DFT results

Calculations on KCuSe (Pnma) with r2SCAN+rVV10 yield a density of 4.01 g/cm³ and a cohesive energy of 3.36 eV/atom. Calculations on Zr28Ti8In8Pb6SnC20Bi6 (Cm) (spin polarization neglected) with DFT-r2SCAN yield a volume of 18.8 Å³ per atom. With DFT-r2SCAN, we obtain for Ca4TiN4 (P-1) a magnetic moment of 0.00 μB per atom. Calculations on ZnPt3O6 (Cmmm) with DFT-r2SCAN yield a formation energy of -0.85 eV per atom. With DFT-r2SCAN, we obtain for the La2Tl (010) surface (Pnma) (remark: on (010), next to La) a barrier to splitting gaseous CH4 in r2SCAN of 0.59 eV, a barrier to splitting adsorbed CH4 in r2SCAN of 0.79 eV, a transition-state energy for splitting CH4 in r2SCAN of 0.59 eV and an energy of CH4's fragments side by side in r2SCAN of -0.72 eV. With r2SCAN0, we obtain for Sr3Y8GeF32 (Pm) a formation energy of -4.36 eV per atom. With r2SCAN+rVV10, we obtain for AgCdAlTe3 (Cm) a bulk modulus of 47 GPa. Calculations on MoCrAl3Si (Pc) with DFT-r2SCAN yield a density of 4.91 g/cm³, an energy above competing phases of 88 meV/atom, a cohesive energy of 4.33 eV/atom and a states at Fermi level of 0.33 per eV per atom. With DFT-r2SCAN, we obtain for the K2Dy2Cu4Sc2S9 (100) surface (C2/m) a surface energy of 0.61 J/m². Calculations on Sr5Rh16O32 (Cm) with DFT-r2SCAN (remark: the magnetic order is undecided) yield a magnetic moment of 0.00 μB per atom. With DFT-r2SCAN, we obtain for the (01-12) surface of Mo3Te4 (R-3) a surface energy of 0.37 J/m². Calculations on the MoAlSi (105) surface (I4mm) with DFT-r2SCAN yield a surface energy of 1.87 J/m². Calculations on Pm30CdN30S (R-3) with DFT-r2SCAN (remark: 4f moments left out) yield a magnetic moment of 0.00 μB per atom. With r2SCAN+rVV10, we obtain for the (0001) surface of Al2ZrTe4 (R3m) a surface energy of 0.13 J/m². With r2SCAN+rVV10, we obtain for the Ca7Mg2Sb2Te6 (10-11) surface (P-3m1) a surface energy of 0.64 J/m². With DFT-r2SCAN, we obtain for CaHf4Nb6Sn4C8 (P2/m) a volume of 15.9 Å³ per atom.